First-principles data

| compound | system | theory | remark | result |
|---|---|---|---|---|
| rhombohedral NaErS2 (10-14) with a cubic C (100) overlayer | - | r2SCAN+rVV10 | - | separation work 0.73 J/m^2; shortest nearest-neighbor distance across the interface 1.87 angstrom; interface dipole Δ 1.61 eV |
| Pnnm Bi2O2S(011) on P4mm PbTiO3(100) | - | r2SCAN+rVV10 with HSE06 band edges | - | band offset VBM(Bi2O2S) − VBM(PbTiO3) 0.19 eV |
| W2B contact to 4H-SiC (0001) | - | r2SCAN with HSE06 band edges | this method failed its lab check | ΦBn 1.36 eV; ΦBp 1.78 eV |
| Al (001) coating on Mo2N (001) | - | r2SCAN+rVV10 | - | equilibrium interfacial distance d0 1.92 angstrom |
| cubic CdS (110) with a fcc Cu (110) overlayer | - | r2SCAN+rVV10 | this method failed a lab check: work of separation | separation work 1.42 J/m^2 |
| tetragonal ZnCN2 (110) with a fcc Au (111) overlayer | - | r2SCAN+rVV10 | this method failed a lab check: work of separation | separation work 0.69 J/m^2 |
| boron occupying Ge or Si lattice sites at the interface of Si0.5Ge0.5 on (001)-oriented silicon | impurity sheet density 1.69×10¹⁴ cm⁻² | r²SCAN | the alloy is an ordered stand-in | interface segregation energy E_seg with respect to bulk Si -0.17 eV; interfacial segregation energy relative to bulk Si0.5Ge0.5 0.05 eV; impurity energy in bulk Si0.5Ge0.5 relative to bulk silicon -0.22 eV |
| rhombohedral Ge4As2Te7 (0001) with an orthorhombic HfSi (001) overlayer | - | r2SCAN+rVV10 | - | shortest nearest-neighbor distance across the interface 2.76 angstrom; interface dipole Δ -0.57 eV |